First-principles data

| Compound | Symmetry | Functional | Density of states within about 0.2 eV of the Fermi level [states/eV per atom] | Mean Fermi velocity [10⁵ m/s] |
|---|---|---|---|---|
| GeTe | Cmc2_1, #36 | r²SCAN+rVV10 | 0.190 | 5.558 |